First-principles data

NiCaP₂O₇ (space group P1̄, #2), (001) surface plane, outermost layer 2 O, subsurface O | r2SCAN+U | calculated band gap at the surface 4.01 eV
In3AlAs4 (space group P-43m) | r2SCAN+rVV10 | energy above hull (E_hull) 8 meV per atom | atomisation energy per atom 3.41 eV/atom | theoretical density 5.23 g cm⁻³
ferroelectric Sn₂P₂S₆, (010) surface plane, outermost layer half a layer of S, subsurface half a layer of S and SnP | DFT-r2SCAN | surface energy γ 0.10 J/m2
MgBa₂B₆O₁₂ (space group R3̄, #148), N-for-O substitution (N_O), site 18f at 0.05 0.22 0.41, in the growth that favours it most | r2SCAN with HSE06 band edges | defect formation energy ΔHD,q (q = +1, EF = EV) 2.31 eV | defect formation energy ΔHD,q (q = 0, EF = EV) 2.66 eV | defect formation energy ΔHD,q (q = -1, EF = EV) 5.22 eV
Li₃NbO₄ (lithium niobium oxide) (space group I4̄3m, #217), interstitial Nb (Nbᵢ) | DFT-HSE06 | zero-phonon line for hole capture in charge state +4 2.86 eV | Franck–Condon shift for hole capture at charge +4 1.32 eV | average phonon energy for hole capture in charge state +4 71 meV | Huang–Rhys factor (lower bound) for hole capture in the +4 charge state 18.8 | classical barrier for nonradiative hole capture in charge state +4 0.44 eV | peak photon energy emitted if hole capture by the +4 charge state is radiative 1.53 eV
CaFe2O4-type Y₂SrO₄, interstitial Y (Yᵢ), in the growth that favours it most | r2SCAN with HSE06 band edges (remark: further charges may be stable) | defect formation energy ΔHD,q (q = +3, EF = EV) -6.06 eV | defect formation energy ΔHD,q (q = +2, EF = EV) -1.59 eV | defect formation energy ΔHD,q (q = +1, EF = EV) 3.08 eV | defect formation energy ΔHD,q (q = 0, EF = EV) 7.63 eV | defect formation energy ΔHD,q (q = -1, EF = EV) 13.34 eV | defect formation energy ΔHD,q (q = -2, EF = EV) 18.40 eV
NiCr₃S₆O₂₄ (space group R3, #146), (0001) surface plane, outermost layer Ni, subsurface 3 O | DFT-r2SCAN | WF 8.57 eV
Cu₆TaNbSe₈ (copper tantalum niobium selenide) (space group F4̄3m, #216), F-for-Se substitution (F_Se), site 16e at 0.12 0.12 0.12, in the growth that favours it most | r2SCAN with HSE06 band edges | defect formation energy ΔHD,q (q = +1, EF = EV) 1.00 eV | defect formation energy ΔHD,q (q = -1, EF = EV) 4.82 eV
(LuₓIn₁₋ₓ)₂Si₂O₇ (x = 0.25) (space group C2/m, #12), configurationally random alloy | DFT-r2SCAN | E_form -2.75 eV/atom
D019 MoCo3 (space group P63/mmc), (10-10) surface, ending in 2 Co over MoCo | DFT-r2SCAN | azimuthally averaged tensile surface stress 2.0 N/m
intermetallic Cu₃Sn (space group I4/mmm, #139), (001) surface plane, outermost layer half a layer of CuSn, subsurface 2 Cu | DFT-r2SCAN | WF 4.59 eV
clinoenstatite (MgSiO3) (space group P21/c), Li on Mg's site, site 4e at 0.24 0.01 0.46 | r2SCAN with HSE06 band edges (remark: further charges may be stable) | emission linewidth at 300 K for electron capture by the 0 charge state 0.85 eV
Cd2GeSiAs4 (space group I-4), Li on Cd's site, site 2c at 0 0.5 0.25, in the growth that favours it most | r2SCAN+rVV10 with HSE06 band edges | defect formation energy ΔHD,q (q = 0, EF = EV) 0.84 eV | defect formation energy ΔHD,q (q = -1, EF = EV) 0.85 eV
Nd₄Ni₃O₈ (neodymium nickel oxide) (space group I4/mmm, #139), (105) surface plane, outermost layer half a layer of Nd₂O, subsurface Ni | r2SCAN+U (remark: 4f levels left out) | calculated band gap at the surface 0.43 eV
ZnBe₂Se₃ (zinc beryllium selenide) (space group Cc, #9), vacancy on the Zn sublattice (V_Zn), in the growth that favours it most | r2SCAN with HSE06 band edges | E_form (EF at midgap) 0.36 eV
stannite ZnCu₂SiTe₄, (110) surface plane, outermost layer half a layer of Cu₂Te₂, subsurface ZnSiTe₂, from the bulk band edges | r2SCAN+rVV10 | E_vac − E_VBM 4.91 eV
δ-GeS₂, Sb-for-Ge substitution (Sb_Ge) | r2SCAN+rVV10 with HSE06 band edges | zero-phonon line for hole capture in charge state 0 1.71 eV | Franck–Condon shift for hole capture at charge 0 0.78 eV | average phonon energy for hole capture in charge state 0 25 meV | Huang–Rhys factor (lower bound) for hole capture in the 0 charge state 30.6 | classical barrier for nonradiative hole capture in charge state 0 0.28 eV | peak photon energy emitted if hole capture by the 0 charge state is radiative 0.93 eV
intermetallic YbSn₃ (space group Pm3̄m, #221), (110) surface plane, outermost layer half a layer of YbSn, subsurface 2 Sn | DFT-r2SCAN | outward relaxation of surface Yb atoms relative to the slab center -0.34 Å | outward relaxation of surface Sn atoms relative to the slab center -0.25 Å
diamond (C), P-S pair (P_C–S_C) | DFT-r2SCAN | (+/2+) defect level above the top of the valence band 1.75 eV | (-/+) defect level above the top of the valence band 3.31 eV | (2-/-) defect level above the top of the valence band 4.52 eV
ZnBeGe₂As₄ (space group I4̄2m, #121), C-for-As substitution (C_As), in the growth that favours it most | r2SCAN with HSE06 band edges | E_form (EF at midgap) 2.41 eV
double perovskite WNiCa₂O₆, (101̄) surface plane, outermost layer O, subsurface O | r2SCAN+U | Ni magnetic moment (topmost sites, within atomic spheres) 1.61 μ_B
Ag₃BiCd₂O₆ (silver bismuth cadmium oxide) (space group C2/m, #12), vacancy on the Ag sublattice (V_Ag), site 4g at 0 0.35 0, in equilibrium with the phases into which the crystal would decompose | r2SCAN with HSE06 band edges (remark: further charges may be stable) | defect formation energy ΔHD,q (q = -1, EF = EV) 2.29 eV
PtSnTe (platinum tin telluride) (space group P2₁3, #198), (100) surface plane, outermost layer SnTe, subsurface 2 Pt | DFT-r2SCAN | azimuthally averaged tensile surface stress -1.1 N/m
intermetallic YCuIn (space group P6̄2m, #189), neutral vacancy on the Y sublattice (V_Y), Y-rich | DFT-r2SCAN | unrelaxed defect formation energy 3.32 eV | total moment difference (final − initial) 0.0 μ_B